Calculated properties

Compound	Space group	Theory	Result
BaNiSb	P213	r²SCAN+rVV10	real permittivity ε′ at 633 nm -0.06; optical dielectric constant (imaginary part, 633 nm) 12
Ba₂Pd₆SnGe	C2/m, #12	DFT-r2SCAN	CIELAB lightness L* 76; CIE 1976 a* coordinate 0.00; CIELAB yellow-blue coordinate b* -3; C*ab 3
Sc3Hf5	Pmm2	DFT-r2SCAN	bulk modulus 85.9 GPa
LaRh5P2	Immm	DFT-r2SCAN	average Bader volume per La atom 19.5 Å^3; average Bader volume per Rh atom 16.1 Å^3; average Bader volume per P atom 12.9 Å^3
ScCoCuSi₂	I4̄m2, #119	DFT-r2SCAN	width of the hyperbolic region 0.00 eV; interband ε2 averaged over 800–2500 nm 29
Ba₃Tb₂IrO₉	P3̄m1, #164	DFT-r2SCAN	effective mass of conduction electrons within the a–b plane 1.6 m0
Sr₂CaMgSe₄	P2/m, #10	r²SCAN+rVV10	elastic constant C11 95.0 GPa; elastic constant C12 30.2 GPa; elastic constant C13 33.0 GPa; elastic constant C22 91.8 GPa; elastic constant C23 35.2 GPa; elastic constant C33 88.9 GPa
BaAl₂S₄	P4/nbm, #125	r²SCAN+rVV10	energy offset between the first and second valence bands 0.00 eV
La₁₀Ge₃Sb₃	P6̄2m, #189	DFT-r2SCAN	Curie point 317 K; T_ord (mean field) 609 K; Curie–Weiss temperature 551 K; spin wave (SW) bandwidth WSW 1050 meV
La₂Cu₃Ag	Fmmm, #69	DFT-r2SCAN	volume 21.8 A^3/atom
CaPdGa6	P4/mmm	DFT-r2SCAN	Pd 4d orbital occupancy per atom 9.2; Pd 4d-band center vs. EF (occupied states) -4.05 eV; Ga 4s orbital occupancy per atom 1.1; Ga 4s-band center vs. EF (occupied states) -6.83 eV; Ga 4p orbital occupancy per atom 2.2; Ga 4p-band center vs. EF (occupied states) -3.64 eV
Na3Cr3USe8	R-3m	r²SCAN shifted to the HSE06 gap	computed optical absorption onset relative to Eg 0.27 eV; photon energy hν at the 10 per micron onset of direct absorption 1.65 eV; α at 589 nm (direct transitions only) 8.7 per μm; theoretical maximum power conversion efficiency of a 0.5 μm thick solar cell from direct absorption 24.3 %
KMnAlH6	P-6m2	DFT-r2SCAN	volume 10.3 A^3/atom
MnNi₅	Cmmm, #65	DFT-r2SCAN	volume 11.0 A^3/atom
Ni2B	Fddd	DFT-r2SCAN	zz component of the B electric-field-gradient tensor in its principal axis system 0.67 ×10²¹ V/m²; EFG asymmetry parameter η at the B site 0.19; B NQCC (absolute value) 0.661 MHz; highest ν_NQR(B) 0.333 MHz
Ti₂Ni₂SnSb	R3m, #160	DFT-r2SCAN	density of states at the Fermi level 0.57 per eV per atom